r2SCAN+rVV10//rev-vdW-DF2 run on adsorbed CH3CHOH on Ru(0001) bearing 1.3 preadsorbed 1,1,1,5,5,5-hexafluoroacetylacetonate (hfac) groups per nm², 1.59 nm² cell, hfac: hexafluoroacetylacetonate (remark: the same calculation in rev-vdW-DF2 missed its lab check on clean surfaces; the clean surface's cell may differ in width) finished: ΔΔE_ads vs. clean surface (positive = weaker binding) = -0.19 eV
r2SCAN+rVV10//rev-vdW-DF2 run on Co(tmeda)Cl2 adsorbed on Co/Si-terminated CoSi(100) precovered with 10.2 H per nm², 1.56 nm² cell, tmeda: tetramethylethylenediamine (remark: the same calculation in rev-vdW-DF2 missed its lab check on clean surfaces; the energy of spin polarization is rev-vdW-DF2's; the slab's lower magnetic state isn't used) finished: ΔΔE_ads vs. clean surface (positive = weaker binding) = 2.37 eV
r2SCAN+rVV10//rev-vdW-DF2 run on CH3CHOH adsorbed on Rh(111) precovered with 1.9 acac per nm², 1.57 nm² cell, acac: acetylacetonate (remark: the same calculation in rev-vdW-DF2 missed its lab check on clean surfaces; the slab's lower magnetic state isn't used; the clean surface's cell may differ in width) finished: ΔΔE_ads vs. clean surface (positive = weaker binding) = 0.15 eV
rev-vdW-DF2 run on Si2H6 on the Si-terminated (10-12) surface of NbSi2 precovered with 6.5 Br/nm², in-plane cell area 1.53 nm² (remark: this method missed its lab check on clean surfaces; the surface itself rearranges; an adsorbed state may be short-lived; it may split as it lands; it binds differently on the clean surface) finished: ΔΔE_ads vs. clean surface (positive = weaker binding) = 0.64 eV